Simulation summary

PbHgTe2 in R3m (+3.6% biaxial strain in the (0001) plane) was studied in r²SCAN+D3(BJ), where its cell length a equals 4.731 Å, its c lattice constant equals 24.54 Å, its crystallographic density D_x equals 6.946 g/cm³, its average nearest-neighbor distance ⟨d_NN⟩ equals 2.933 Å, its min. Hg–1NN distance equals 2.787 Å and its maximum distance from Hg to its first-shell neighbors equals 3.098 Å.

Within LDA, Fe1 S2 Sb1 Te2 in P-6m2, no. 187 is found to have a DOS within ~0.2 eV of E_F of 0.645 states/eV per atom, a spin polarization near the Fermi level of -12.55 % and a maximum local spin moment of 1.587 Bohr magnetons.

C1 N2 Ta3 in Imm2, no. 44 (under biaxial strain of +3% in the (001) plane) was studied in PBEsol, where its DOS within ~0.4 eV of E_F equals 0.233 states/eV per atom, its strain energy per atom equals 37.77 meV/atom and its mean in-plane normal stress in the tension-positive convention equals 16.74 GPa.

Ac1 Br3 in P63/m, no. 176 was studied in rev-vdW-DF2, where its calculated minimum direct band gap equals 4.053 eV.

Ca3 S1 Se2 in P-6m2, no. 187 (P-6m2-ordered, unlike-pair fraction 19%) was studied in PBE, where its cell volume per atom equals 25.7 Å3/atom.

Within PBE+U, Ag1 O6 Tl1 V2 in C2/c, no. 15 is found to have a ΔE_f of -1.90 eV atom⁻¹.

Within PBE+D3(BJ), Hf2 S1 Se2 Te1 in Cm, no. 8 (uniaxial strain ∥ [001]: -2.4%) is found to have a cell volume per atom of 24.7 Å3/atom.

C1 Ge1 Pb1 Sn1 in R3m, no. 160 was studied in rev-vdW-DF2, where its cell volume per atom equals 24.2 Å3/atom.

Ge3 N8 Si3 in R-3m, no. 166 (+2.4% [0001] uniaxial strain, lateral dimensions fixed) was studied in HSE06@PBE, where its calculated minimum direct band gap equals 3.696 eV.

Within PBE+D3(BJ), B1 Ba1 F2 In1 O3 in P-62c, no. 190 (remark: doubtful) is found to have a hole effective mass (harmonic mean over directions) of 2.794 m_0.

Within rev-vdW-DF2, Ge1 S1 Se1 in C2/m, no. 12 is found to have a lowest ω_opt(Γ) (< 0 if imaginary) of 78.04 cm-1.

Hg1 N2 Si1 in P3m1, no. 156 (under 2.5 GPa) was studied in PBE, where its relative change in volume ΔV/V_0 equals -1.766 %.

Within r2SCAN, Ge1 Pd3 Si2 Ti3 in P-62m, no. 189 ((0001) biaxial strain, ε_∥ = -3.6%, ε_⊥ = 0) is found to have a calculated VBM–CBM gap of 0.00 eV.

ZrCr6Ge6 in P6/mmm was studied in PBE, where its maximum local spin moment equals 0.000 Bohr magnetons.

Na3 S4 Sb1 in P-421c, no. 114 (under 3 GPa) was studied in HSE06@PBE, where its calculated minimum direct band gap equals 2.915 eV.

Within r2SCAN, Ge1 Hf1 N4 Si1 in Cm, no. 8 (under biaxial strain of +1.2% in the (001) plane) is found to have a calculated VBM–CBM gap of 1.84 eV.

Au1 Re1 Zn2 in P4/mmm, no. 123 was studied in PET-OMat-S (machine-learned potential), where its lowest ω_opt(Γ) (< 0 if imaginary) equals 43.95 cm-1.

Cl2 Mn1 in C2/m, no. 12 was studied in rev-vdW-DF2, where its maximum local spin moment equals 4.400 Bohr magnetons.

Co1 Ni1 Sb6 in C2/m, no. 12 (under biaxial strain of +2% in the (001) plane) was studied in r2SCAN (remark: doubtful), where its DOS within ~0.4 eV of E_F equals 0.402 states/eV per atom.

Within PBEsol, Sr2ZrHfO6 in P4/mmm (at 4 GPa) is found to have a calculated minimum direct band gap of 3.699 eV.

Within PBE, Al1 Ga2 O6 Sc1 in R3, no. 146 (remark: doubtful) is found to have a hole effective mass (harmonic mean over directions) of 1.991 m_0.

CoPdNi in P3m1 was studied in EAM (force field), where its VRH shear modulus G equals 55.83 GPa, its Young's modulus E in the Hill approximation equals 150.1 GPa, its single-crystal elastic constant C11 equals 254.7 GPa, its single-crystal elastic constant C12 equals 122.7 GPa, its single-crystal elastic constant C13 equals 104.6 GPa and its single-crystal elastic constant C33 equals 268.8 GPa.

LiAgF3 in R3c was studied in PBE+D4, where its DOS within ~0.2 eV of E_F equals 0.559 states/eV per atom.

O3 Sn1 Zn1 in R3c, no. 161 was studied in PBE (remark: doubtful), where its hole effective mass (harmonic mean over directions) equals 2.403 m_0.